Computed values

At the r²SCAN level, a sulfur-on-selenium substitution (SSe) in wurtzite MgSe (P6₃mc, #186) (sublattice concentration 1/18) shows a substitution energy of -0.33 eV.

According to PET-OMat-S (machine-learned potential), a neutral magnesium vacancy defect (VMg) (6-fold site) in BaMg₂ (P6₃/mmc, #194) (36-atom cell, Ba-rich growth conditions) has a defect formation energy of 0.54 eV.

At the HSE06 level, a neutral O vacancy (site 2 of 2) in YLuSc2O6 (R3) (40-atom cell) shows a computed widest gap near the Fermi level of 3.622 eV and a computed gap between filled and empty levels of 2.272 eV.

At the MVS level, a Mg₅Au₆Ga(001) slab (Immm, #71) (film thickness 6.9 Å) (remark: doubtful) shows a work function of 4.13 eV.

According to HSE06, a neutral O interstitial in Ti5Pt4NiGe5 (Cm) (45-atom cell) has a computed widest gap near the Fermi level of 0.994 eV and a computed gap between filled and empty levels of 0.994 eV.

At the r²SCAN level, a neutral silicon vacancy defect (VSi) in LaFe₂Si (R3m, #160) (32-atom host supercell) shows a mean outward shift of the defect site's first shell of neighbours of -0.023 Å and a largest shift of a host atom of 0.127 Å.

At the HSE06 level, a NbCoP(101̄0) slab (P6̄2m, #189) (film thickness 20.8 Å) shows a density of states within about 0.2 eV of the Fermi level of 0.574 states/eV per atom.

According to r²SCAN, Mg₂Au₉ (C2/m, #12) has an energy of formation of -0.31 eV/atom.

According to PBEsol, HfSn₂GeO₈ (Immm, #71) has a lowest optical phonon at the zone centre (negative if imaginary) of 66.10 cm⁻¹, a mean electronic relative permittivity of 4.646 and a long-wavelength refractive index (mean over directions) of 2.155.

At the LDA (VWN) level, Nb₃N₂ (R3̄c, #167) shows a density of states within about 0.2 eV of the Fermi level of 0.524 states/eV per atom.

At the rVV10 level, MoVSeTe₃ (C2/m, #12) shows a density of states within about 0.4 eV of the Fermi level of 0.642 states/eV per atom.

According to LDA, AgZn₂AlS₄ (I4̄2m, #121) has an energy of formation of -0.86 eV/atom.